HSE run on rhombohedral ZnLa₂VO₆ (R3̄) (remark: without LO-TO splitting) finished: maximum zone-center phonon frequency (no LO-TO splitting) = 736 cm-1
GGA-PBEsol run on triclinic SrCuAgSiSSe₃ (P1), on the lattice of SrCuAgGeSSe3 (remark: without LO-TO splitting) finished: maximum zone-center phonon frequency (no LO-TO splitting) = 471 cm-1
DFT-LDA run on tetragonal AgBiOSe (P4/nmm), +3% biaxial strain in the (110) plane (remark: without LO-TO splitting) finished: maximum zone-center phonon frequency (no LO-TO splitting) = 428 cm-1
r²SCAN run on rhombohedral KBa₂O₆At (R3̄) (remark: without LO-TO splitting) finished: maximum zone-center phonon frequency (no LO-TO splitting) = 658 cm-1
GFN1-xTB (tight binding) run on tetragonal InGa₂P₂As (I4̄m2), at 0.5 GPa (remark: without LO-TO splitting) finished: maximum zone-center phonon frequency (no LO-TO splitting) = 341 cm-1
HSE run on monoclinic Gd₃RbTl₂S₆ (C2/m) (remark: without LO-TO splitting) finished: maximum zone-center phonon frequency (no LO-TO splitting) = 265 cm-1
PET-OMat-S (machine-learned potential) run on orthorhombic Sn₄PbS₂Se₃ (Imm2), at 1 GPa (remark: without LO-TO splitting) finished: maximum zone-center phonon frequency (no LO-TO splitting) = 188 cm-1
SevenNet-l3i5 (machine-learned potential) run on tetragonal CaAuZn₂Sn (I4mm) (remark: without LO-TO splitting) finished: maximum zone-center phonon frequency (no LO-TO splitting) = 151 cm-1